Calculations on an H atom (neighbours Ga at 1.60 Å (which has 3 O), Zn at 1.93 Å (3 O); nearest O at 2.55 and 2.61 Å) at an O vacancy holding two H (charge 0; as two H on metals; the missing O was bonded to 2 Ga and 1 Zn; nearest metals Ga at 1.8 Å, Ga at 1.9 Å, Zn at 2.5 Å, Ga at 2.6 Å and Zn at 3.2 Å) in non-crystalline In–Ga–Zn oxide with [In]:[Ga]:[Zn] = 1:3:6 with HSE06 on r2SCAN geometries (remark: such values missed their lab check, which had only other elements; a learned potential made the glass) yield a C_Q(²H) of 0.062 MHz and an asymmetry η_Q of the quadrupole coupling tensor of 0.36.
Calculations on an Al_Ga-P_N pair in wurtzite GaN (total magnetic moment 1 μB for q = +1 and 0 μB for q = 0) with DFT (r2SCAN) (remark: the pair isn't bound at some charges; one charge would lose its carrier to a band; depends on the cell's size; such energies were too low in their lab check) yield a vertical PL energy, conduction band electron captured by the defect at q = +1 of 2.20 eV and an optical ionization energy (vertical) for hole detrapping from charge +1 of 0.17 eV.
With hybrid DFT (HSE06), we obtain for a N_O-Si_Hf pair in ordered Hf₀.₅Zr₀.₅O₂ (space group Pc) (polar orthorhombic phase, Hf and Zr in alternate (001) planes, charge 0, spin 1/2, on the O site with 2 Hf and 1 Zr at a mean 2.11 Å, about C1 symmetry, nucleus: Zr with 6 O at 2.11 to 2.31 Å and 1 N at 2.32 Å, 2.32 Å from the atom with the most spin) (remark: this charge is never the stable one; the isotropic part lacks core polarization) an anisotropic component (A∥ − A_iso)/2 of the ⁹¹Zr hyperfine tensor of 0.49 MHz.
Calculations on Sn replacing Ga, plus added H, near the interface of an amorphous Al₂O₃ layer on amorphous InGaZnO₄ (in the amorphous InGaZnO₄, 2.5 Å away from interface 2) with TASK (remark: one site in one model; shallow levels aren't counted; includes a wider rearrangement of the stack) yield a stable charge state at the a-InGaZnO₄ VBM of 2 e and a stable charge state at the CBM of amorphous InGaZnO₄ of 0.00 e.
Calculations on an O atom (bonded to 1 In, 1 Ga and 1 Zn; 2.78 Å from the defect) at an O vacancy holding two H (charge +2; as one H on metal and a hydroxyl; the missing O was bonded to 2 Ga and 1 Zn; nearest metals Ga at 1.6 Å, Zn at 2.7 Å, Ga at 2.8 Å, Ga at 2.8 Å and Ga at 3.1 Å) in non-crystalline In–Ga–Zn oxide with [In]:[Ga]:[Zn] = 1:2:1 with LAK on r2SCAN geometries (remark: such values missed their lab check; a learned potential made the glass) yield a ¹⁷O C_Q of 3.33 MHz.
With B3LYP-D4/C-PCM, we obtain for aqueous ClO⁻ oxidation of the corner SiF-Si bond on an H-terminated Si10 cage representing Si(111) (microsolvated by 3 additional H2O, c(etchant) = 1 mol/L, oxidation in multiple steps) (remark: this method missed its lab check; the vibrations don't confirm a saddle; only the oxidant's O transfer was searched, and its Cl transfer may be much faster) a rise in G at 25 °C evaluated between the same two points as the ωB97M-V barrier of 48.2 kJ/mol.
With r2SCAN+rVV10, we obtain for gold (100) surface, bare before adsorption, with 23.8 × 10¹⁴ F atoms/cm² adsorbed (1.34 nm² surface cell) (remark: a rebuilt layer, which a real surface needn't reach; from a provisional projection) a mean fluorine–gold ICOHP for added fluorine that is 2-fold coordinated by gold and sits over 0.6 Å below at least one of those atoms of -1.92 eV and a mean ICOBI per F–Au bond for added F coordinated to 2 Au and lying more than 0.6 Å below at least one of them of 0.24.
Calculations on a C atom (in C3H7O; bonded to 3 H and C; one of 2 alike) of reacted AlMe2(OiPr) (split into Al (on N), 2 × CH3 (on Si) and C3H7O (on Si)) on clean β-Si₃N₄(0001) surface (θ = 0.67 nm⁻²) with r2SCAN ΔSCF on r2SCAN+rVV10 geometries (remark: not checked against measurements; the surface is metastable, as it has a lower form; other products may be lower) yield a C 1s binding energy shift relative to C bonded to 3 H and C in gas-phase AlMe2(OiPr) of -0.45 eV, an initial-state part of the C 1s shift (relative to C bonded to 3 H and C in gaseous AlMe2(OiPr)) of 0.66 eV and a final-state relaxation contribution to the C 1s core-level shift, referenced to C bonded to 3 H and C in the free AlMe2(OiPr) molecule of -1.11 eV.
Calculations on one Nb atom on free-standing monolayer 1T-TiS2 with two S vacancies, one in each face and as close as they can be with HSE06+rVV10 on r2SCAN+rVV10 geometries (remark: the same calculation in r2SCAN+rVV10 missed its lab check; includes a lasting relaxation of the sheet; the empty opening is metastable) yield a binding energy at the most stable site, relative to the free atom (positive = bound) of 5.80 eV, an energy at the top of the pass-through barrier, relative to the atom far from the sheet of -4.82 eV, an energy of the lowest-energy site referenced to the adatom on the pristine sheet of -0.39 eV and an energy relative to an adatom on the pristine sheet at the transition state for passing through of 0.60 eV.
Calculations on an O atom (neighbours Ga at 1.79 Å (which has 4 O), Ga at 1.93 Å (5 O), Zn at 2.00 Å (4 O)) in amorphous Ga-Zn oxide (Ga:Zn = 5:1) (defect-free, quenched sample 8, 1 eV broadening, energy scale calibrated to ZnO's measured peak) with LAK with a full core hole on r2SCAN geometries (remark: not checked against measurements; a learned potential made the glass) yield an absolute height of the 1st of 4 peaks in the oxygen K-edge absorption spectrum of 1.21 Mb, an O K-edge absorption cross section at the 2nd of 4 peaks of 0.94 Mb, a photoabsorption cross-section σ at the 3rd of 4 O K-edge peaks of 0.52 Mb and a σ_abs at the 4th of 4 O K-edge maxima of 0.49 Mb.
Calculations on the point defect Be_Zn in ZnInGaO₄ (space group R3m) (modeled as ordered, uncharged defects at 1E20/cm³) with r2SCAN + T-matrix and Boltzmann transport (remark: this method missed its lab check; the real, disordered material conducts heat much less well) yield a mode-averaged phonon scattering rate at 1.5 THz due solely to defect-induced mass disorder of 0.34 ns⁻¹ and a mode-averaged phonon scattering rate at 3 THz due solely to defect-induced mass disorder of 10 ns⁻¹.
Calculations on a W vacancy near the interface of h-BN on monolayer WSe2 (3.2 Å into the monolayer WSe2 from interface 2, at a site bonded to 6 Se) with HSE06+D3(BJ) (remark: one site in one model; one charge is only metastable; includes a wider rearrangement of the stack; the carrier is trapped on other atoms nearby; not converged with the cell's size; this method missed its lab check) yield a (-2/-3) charge transition level above the VBM of monolayer WSe₂ of 1.89 eV, a (-2/-3) transition level below the conduction band minimum of monolayer WSe₂ of -0.14 eV, a transition level above valence band of h-BN (-2/-3) of 3.42 eV and a transition level below conduction band of h-BN (-2/-3) of 2.11 eV.
With HISS, we obtain for a Ga dangling bond (backed by two As and one O) near the interface of Al2O3 on Ga-terminated GaAs(001) (0.5 Å into the GaAs from interface 2, the lower cation-terminated (001) face of GaAs against Al2O3, total charge 0, reaction: Ga• + HF → Ga-F + H) (remark: one path at one site in one model; not checked against measurements) an energy of the separated products relative to the separated reactants of 0.35 eV.
With ωB97M-V//r2SCAN+rVV10, we obtain for the reaction Fe(acac)2* + F* + Hacac(g) → Fe(acac)3* + HF(g) at a top Fe atom (originally bonded to 5 F) on FeF₃(011̄2) at its fivefold site (1.33 nm² surface cell) (remark: not checked against measurements; a state may be metastable; crowded by its periodic images) a ligand uptake energy (negative = exothermic) of 0.87 eV.
With CCSD(T)//ωB97X-D3(BJ), we obtain for the homogeneous gas reaction NiCl₂ + SiCl₂ → Ni(SiCl₃)Cl (bond insertion) (remark: the same calculation in ωB97M-V missed its lab check on transition metals' reaction enthalpies; a large T1 diagnostic; an atom bridges the metal and another atom in the product) a ΔH_r(T = 298 K) of -172.0 kJ/mol.
Calculations on isolated Au adatom on an unsupported TiS₃ monolayer with hybrid DFT (HSE06) (remark: such sites, shapes and spins missed their lab check) yield a vertical height of Au above the outermost atomic layer of the monolayer, charge state 0 of 0.69 Å and a Bader net charge on gold in charge state 0 of 0.11 e.